Computed values

Crystal, Symmetry, System, Functional, Remark, ΔV/V0 [%]
Li2TaNbO6, P4/m, at 3 GPa, PBE, -, -1.962
rhombohedral Al₂BaO₆Zr, R32, at 12 GPa, PBE, -, -6.379
tetragonal BST 50/50, P4/mmm, at 6 GPa, PBE, -, -3.286
GeSi3, R3m, at 2 GPa, PBEsol, -, -2.144
tetragonal FeGa₂Te₄, P4̄2m, at 3 GPa, PBE, -, -7.808
hcp Zn, P63/mmc, at 4 GPa, PBEsol, -, -3.945
rhombohedral InPbS, R3̄m, at 2 GPa, rev-vdW-DF2, -, -5.564
Sr2TiIrS6, I4/m, at 1.5 GPa, PBE, -, -1.862
CSi7, P3m1, at 3 GPa, PBEsol, -, -2.835
trigonal MoSSe₃V, P3m1, at 2 GPa, PBE+D3(BJ), -, -3.664
tetragonal O₂SnZn, P4mm, at 4 GPa, PBE+D3(BJ), -, -11.67
tetragonal LaLiO₆Ti₂, I4̄2m, at 4.5 GPa, PBE, -, -2.673
Pb2ZrNbO6, P4/mmm, at 20 GPa, PBEsol, -, -8.679
tetragonal GeN₂Sn, I4̄2d, at 6 GPa, PBE, -, -5.734
trigonal Cr₃Mo₄N₈Ti, P3m1, at 8 GPa, r²SCAN, -, -2.143
tetragonal CoNi₂Pd₃Si₃, I4̄m2, at 6 GPa, r²SCAN, -, -3.189
tetragonal Ga₂LaO₆Y, P4/mmm, at 12 GPa, PBE, -, -5.718
LiFeS2O8, C2/m, at 2 GPa, PBEsol, doubtful, -6.484
tetragonal Nd₂NiO₄, I4/mmm, at 6 GPa, PBE, not the ground state, -3.574
tetragonal Au₂Na₂SeTe, P4mm, at 0.5 GPa, PBEsol, -, -1.285
In2AlP2As, P3m1, at 2 GPa, PBE, -, -2.971
orthorhombic AlBiO₃, Pmm2, at 12 GPa, PBE, -, -13.43
tetragonal Se₅Sn₄Zn, I4/mmm, at 6 GPa, PBEsol, -, -9.190
kesterite copper zinc tin selenide, I4̄, at 1 GPa, PBE, -, -1.691
SmHfSi, I4/mmm, at 3 GPa, PBE, -, -4.164
rhombohedral Cu₃Ni₃Sn₂, R3m, at 5 GPa, PBEsol, -, -2.834
tetragonal CoNiRuSi₆, I4mm, at 1.5 GPa, r²SCAN, -, -0.796
trigonal PdS₃SeW, P3m1, at 4.5 GPa, rev-vdW-DF2, -, -7.545
In4GaAs5, R3m, at 2 GPa, PBEsol, -, -3.175
rhombohedral C₂N₃Nb₄Ti, R3̄m, at 7.5 GPa, PBE, -, -2.414
tetragonal C₂NbTi, P4/mmm, at 4.5 GPa, PBE, -, -1.558
hexagonal Al₂BGaN₄, P6̄m2, at 1 GPa, PBE+D3(BJ), -, -2.927